Calculated properties

formula, case, theory, remark, ¹¹⁵In quadrupolar coupling constant C_Q [MHz]
"InGaZnO₄ (amorphous, low density, 5.53 g/cm³)", "In atom (bonded to 5 O at 2.10 to 2.28 Å), quenched structure 5, no defects", LAK on r2SCAN geometries, "such values missed their lab check, which had only other elements; a learned potential made the glass", -185